Calculated properties

With DFT-r2SCAN, we obtain for a neutral palladium vacancy defect (v(Pd)) (12-fold site) in Pd2Sn (space group P-62m) (27-atom host supercell) a mean radial shift ⟨Δr⟩ of the defect's first neighbours (negative if inward) of -0.043 Å and a largest host-atom relaxation distance of 0.107 Å.
With DFT-r2SCAN, we obtain for a neutral tungsten antisite on the palladium site (W(Pd)) (site 3 of 5) in WMnPd14 (space group P4/mmm) (32-atom host supercell) a mean radial shift ⟨Δr⟩ of the defect's first neighbours (negative if inward) of -0.049 Å and a largest host-atom relaxation distance of 0.089 Å.
With DFT-r2SCAN, we obtain for a neutral molybdenum vacancy defect (v(Mo)) (site 2 of 2) in ZrMoN2 (space group R-3) (48-atom host supercell) a mean radial shift ⟨Δr⟩ of the defect's first neighbours (negative if inward) of 0.117 Å.
Calculations on a neutral antimony antisite on the arsenic site (Sb(As)) (site 2 of 3) in Al6As5Sb (space group Pmm2) (72-atom host supercell) with DFT-r2SCAN yield a mean radial shift ⟨Δr⟩ of the defect's first neighbours (negative if inward) of 0.142 Å and a largest host-atom relaxation distance of 0.150 Å.
With DFT-r2SCAN, we obtain for a neutral indium vacancy defect (v(In)) in zincblende indium phosphide (32-atom host supercell) a mean radial shift ⟨Δr⟩ of the defect's first neighbours (negative if inward) of -0.118 Å and a largest host-atom relaxation distance of 0.118 Å.
With r2SCAN+D3(BJ), we obtain for a neutral sulfur vacancy defect (v(S)) (next to 2 Pt and 1 Ta) in TaPt2S2Se4 (space group Cm) (27-atom host supercell) a mean radial shift ⟨Δr⟩ of the defect's first neighbours (negative if inward) of 0.008 Å and a largest host-atom relaxation distance of 0.378 Å.
Calculations on a neutral N vacancy in Ca3TlN (space group Pm-3m) (40-atom cell) with DFT-r2SCAN yield a mean radial shift ⟨Δr⟩ of the defect's first neighbours (negative if inward) of 0.194 Å and a largest host-atom relaxation distance of 0.194 Å.
Calculations on a neutral zirconium vacancy defect (v(Zr)) in HfZr2TiSi8 (space group Amm2) (36-atom host supercell) with DFT-r2SCAN yield a mean radial shift ⟨Δr⟩ of the defect's first neighbours (negative if inward) of -0.123 Å and a largest host-atom relaxation distance of 0.238 Å.
Calculations on a neutral Ni vacancy in PtNiGe (space group P4/nmm) (24-atom cell) with DFT-PBEsol yield a mean radial shift ⟨Δr⟩ of the defect's first neighbours (negative if inward) of -0.042 Å and a largest host-atom relaxation distance of 0.092 Å.
With DFT-r2SCAN, we obtain for a neutral silver vacancy defect (v(Ag)) (site 4 of 5) in Ag5Cu4 (space group I4mm) (36-atom host supercell) a mean radial shift ⟨Δr⟩ of the defect's first neighbours (negative if inward) of -0.084 Å and a largest host-atom relaxation distance of 0.253 Å.
Calculations on a neutral gallium vacancy defect (v(Ga)) (site 1 of 2) in Ga3AlP2As2 (space group Fmm2) (32-atom host supercell) with DFT-r2SCAN yield a mean radial shift ⟨Δr⟩ of the defect's first neighbours (negative if inward) of -0.105 Å and a largest host-atom relaxation distance of 0.242 Å.
Calculations on a neutral P vacancy (site 2 of 3) in GaAl5P3As3 (space group Pm) (24-atom cell) with DFT-r2SCAN yield a mean radial shift ⟨Δr⟩ of the defect's first neighbours (negative if inward) of -0.094 Å and a largest host-atom relaxation distance of 0.333 Å.
Calculations on a neutral Pt vacancy in LaPtGe2 (space group P21/m) (32-atom cell) with DFT-r2SCAN yield a mean radial shift ⟨Δr⟩ of the defect's first neighbours (negative if inward) of -0.095 Å and a largest host-atom relaxation distance of 0.145 Å.
With DFT-r2SCAN, we obtain for a neutral silver vacancy defect (v(Ag)) in Y3Ag2Si4 (space group C2/m) (27-atom host supercell) a mean radial shift ⟨Δr⟩ of the defect's first neighbours (negative if inward) of -0.119 Å and a largest host-atom relaxation distance of 0.134 Å.
Calculations on a neutral gallium antisite on the iron site (Ga(Fe)) (next to 4 Fe and 4 Ni) in Fe2NiGa (space group F-43m) (32-atom host supercell) with DFT-PBEsol yield a mean radial shift ⟨Δr⟩ of the defect's first neighbours (negative if inward) of 0.001 Å and a largest host-atom relaxation distance of 0.035 Å.
With DFT-r2SCAN, we obtain for a neutral antimony vacancy defect (v(Sb)) in Mg3Pd4Sb (space group R-3m) (32-atom host supercell) a mean radial shift ⟨Δr⟩ of the defect's first neighbours (negative if inward) of 0.002 Å and a largest host-atom relaxation distance of 0.082 Å.